Calculated properties

* reaction cyclo[CCCHCHCH]* → CHCHCHCC* on Al-terminated θ-CuAl2(001): harmonic transition-state theory on rev-vdW-DF2 (remark: this method missed its lab check on barriers) base-10 logarithm of the reverse reaction rate constant in s⁻¹ at 300 °C 5.4